DFT results

Q: What does r²SCAN give for TaCo2Ga (Fm-3m)?
A: The DOS near E_F (about ±0.2 eV) is 0.195 states/eV per atom, the average v_F is 5.043 10⁵ m/s, the spin polarization around the Fermi energy is 99.59 % and the largest on-site spin moment is 1.152 μB.

Task: estimate the r2SCAN+rVV10 result for intermetallic ScNi (#221).
Answer: DOS near E_F (about ±0.2 eV) 0.647 states/eV per atom and average v_F 6.100 10⁵ m/s

Q: What does WC give for intermetallic BaCaAuAg (#38)?
A: The DOS near E_F (about ±0.2 eV) is 0.638 states/eV per atom and the average v_F is 4.600 10⁵ m/s.

Q: What does BEEF-vdW give for intermetallic Pt5Au (#123) (-1.2% (001) biaxial strain)?
A: The DOS near E_F (about ±0.2 eV) is 1.522 states/eV per atom and the average of the two in-plane principal stresses (tension taken as positive) is -2.119 GPa.

Task: estimate the r²SCAN result for Y5SbAs4 (#71).
Answer: DOS near E_F (about ±0.2 eV) 0.088 states/eV per atom

Task: estimate the LDA result for intermetallic ScRuNiAl (#216).
Answer: DOS near E_F (about ±0.2 eV) 0.261 states/eV per atom and average v_F 3.555 10⁵ m/s

Q: What does optB86b-vdW give for Co2Pt2IrAl (P4mm)?
A: The DOS near E_F (about ±0.2 eV) is 1.118 states/eV per atom, the spin polarization around the Fermi energy is -48.31 % and the largest on-site spin moment is 1.871 μB.

Task: estimate the r2SCAN+rVV10 result for intermetallic NbTaAl2 (#65).
Answer: DOS near E_F (about ±0.2 eV) 0.433 states/eV per atom

Task: estimate the r²SCAN result for intermetallic NiAgZn5 (#123).
Answer: DOS near E_F (about ±0.2 eV) 0.351 states/eV per atom

Task: estimate the WC result for intermetallic AgCu5 (#47).
Answer: DOS near E_F (about ±0.2 eV) 0.284 states/eV per atom

Task: estimate the HSE06 result for CaPt2GaSi (calcium platinum gallium silicide) (#107).
Answer: DOS near E_F (about ±0.2 eV) 0.383 states/eV per atom

Task: estimate the HISS result for HfMo2VC4 (hafnium molybdenum vanadium carbide) (#123).
Answer: DOS near E_F (about ±0.2 eV) 0.332 states/eV per atom

Task: estimate the PBEsol result for Sr2Ag2CoO2S2 (I4/mmm).
Answer: DOS near E_F (about ±0.2 eV) 0.432 states/eV per atom, spin polarization around the Fermi energy -82.91 %, G_VRH 36.77 GPa, VRH-averaged elastic modulus E 96.17 GPa, elastic stiffness c11 152.2 GPa and elastic stiffness c12 92.78 GPa

Q: What does WC give for CuSc2O (copper scandium oxide) (#160)?
A: The DOS near E_F (about ±0.2 eV) is 0.766 states/eV per atom and the average v_F is 2.272 10⁵ m/s.

Task: estimate the r2SCAN+SOC result for BaAl2AgSi (barium aluminum silver silicide) (#107).
Answer: DOS near E_F (about ±0.2 eV) 0.271 states/eV per atom

Task: estimate the WC result for cubic perovskite BaMoO3 (Pm-3m) (-1% uniaxial strain along [001]).
Answer: DOS near E_F (about ±0.2 eV) 0.366 states/eV per atom, ΔE vs. the undeformed cell 0.936 meV atom⁻¹ and stress along the uniaxial loading direction (positive for tension) -2.677 GPa